hexagonal UPd₂Al₃ (303̄1) (P6/mmm, #191); DFT-r2SCAN; surface energy: 1.67 J/m²